Simulation summary

Q: What does WC give for the (100) surface plane of tetragonal TiNbGe [P4/nmm, no. 129] (10.8-Å-thick slab)?
A: The density of electronic states g(E) within roughly 0.2 eV on either side of the Fermi level is 0.848 states/eV per atom.

Q: What does HSE06 give for Cd_Mg in hexagonal MgZnAl [P6̄2m, no. 189] (16.7% Cd-doped)?
A: The density of electronic states g(E) within roughly 0.4 eV on either side of the Fermi level is 0.296 states/eV per atom.

Q: What does r²SCAN+D3(BJ) give for I_S in trigonal HfSnS₂Te₂ [P3̄m1, no. 164] (1 of 8 replaced)?
A: The lattice constant a is 3.847 Å, the c-axis length is 13.03 Å, the mean dopant-site bond length (CN = 3) is 3.039 Å and the change in average atomic volume is 5.663 %.

Q: What does PBEsol give for La_Ca (site 2 of 2) in hexagonal Ca₃As₂P [P6̄2m, no. 189] (1 of 18 replaced)?
A: The density of electronic states g(E) within roughly 0.4 eV on either side of the Fermi level is 0.147 states/eV per atom.